Zr2Sn3S10 (zirconium tin sulfide) (P-3m1, #164), neutral Sn vacancy defect (VSn) (site 1 of 2), 45-atom cell, from the pure elements; HSE06+D3(BJ) (remark: doubtful: it includes the strain energy of another functional's geometry); ΔEf: 3.54 eV
La2AuGe (P21/m), neutral Ge vacancy, 32-atom cell, from the pure elements; PET-OMat-S (machine-learned potential); ΔEf: 2.12 eV
ordered Ge0.2Si0.8O2 (F222, #22), neutral Ge-on-Si antisite (GeSi), 30-atom cell, from the pure elements; SevenNet-l3i5 (machine-learned potential); ΔEf: 3.64 eV
ZrSSe (Pnma, #62), neutral F in an interstitial position (F_i), 24-atom cell, from the pure elements; vdW-DF3-opt2 (remark: doubtful: it includes the strain energy of another functional's geometry); ΔEf: -2.62 eV
HfZrCTe (P6_3mc, #186), neutral Te-on-Hf antisite (TeHf), 32-atom cell, from the pure elements; PET-OMAD-S (machine-learned potential); ΔEf: 5.52 eV
MgMnAu14 (P4/mmm), neutral H interstitial, 32-atom cell, from the pure elements; BEEF-vdW (remark: doubtful: it includes the strain energy of another functional's geometry); ΔEf: 1.39 eV
K2ZrTaO6 (potassium zirconium tantalum oxide) (Fm-3m, #225), neutral interstitial Zr (Zr_i), 40-atom cell, from the pure elements; SOGGA (remark: doubtful: it includes the strain energy of another functional's geometry); ΔEf: -7.76 eV
YHf2N3 (Immm), neutral Hf-on-Y antisite, 30-atom cell, from the pure elements; BEEF-vdW (remark: doubtful: it includes the strain energy of another functional's geometry); ΔEf: 0.17 eV
InGaAl3Sb5 (indium gallium aluminum antimonide) (Imm2, #44), neutral interstitial Sb (Sb_i), 50-atom cell, from the pure elements; TM (remark: doubtful: it includes the strain energy of another functional's geometry); ΔEf: 2.63 eV
intermetallic TiTa3Co8 (P-4m2, #115), neutral Ti-on-Ta antisite (TiTa) (next to 12 Co and 4 Ta), 24-atom cell, from the pure elements; PBEsol; ΔEf: -0.26 eV
Rb2AuCl (rubidium gold chloride) (R-3m, #166), neutral Cl vacancy defect (VCl), 28-atom cell, from the pure elements; HSE06 (remark: doubtful: it includes the strain energy of another functional's geometry); ΔEf: 4.36 eV
ordered In0.6Ga0.4N (Cm, #8), neutral In vacancy defect (VIn) (site 1 of 3), 30-atom cell, from the pure elements; MACE-MPA-0+D3(BJ) (machine-learned potential); ΔEf: 5.83 eV
Cd4SSe2Te (Amm2), neutral Se vacancy, 32-atom cell, from the pure elements; MACE-MPA-0 (machine-learned potential); ΔEf: 2.27 eV
intermetallic SrCaNi4Sn2 (P-6m2, #187), neutral Ni vacancy defect (VNi) (7-fold site), 32-atom cell, from the pure elements; PET-OMat-S (machine-learned potential); ΔEf: 0.17 eV
Ba2AlSiP (P-1, #2), neutral Ba vacancy defect (VBa) (14-fold site), 30-atom cell, from the pure elements; HSE06 (remark: doubtful: it includes the strain energy of another functional's geometry); ΔEf: 4.36 eV
In2Al3As3Sb2 (Imm2, #44), neutral Sb vacancy defect (VSb) (next to 4 In), 50-atom cell, from the pure elements; HSE06 (remark: doubtful: it includes the strain energy of another functional's geometry); ΔEf: 1.50 eV